As for Si in the film (site 8, with 7 Ti and 1 Si as neighbours) at a contact of amorphous Ti0.50Si0.50 on Si, sample 1
functional: a tunnelling model on HSE06 with spin–orbit coupling
log10 of the contact resistivity in Ω cm²: -9.26

O2 on the clean (111) face of platinum at an applied strain of +2%
functional: r2SCAN (VASP)
O2 dissociation barrier: 0.00 eV
O2 dissociative adsorption energy: -2.80 eV
work function before O2 arrives: 5.74 eV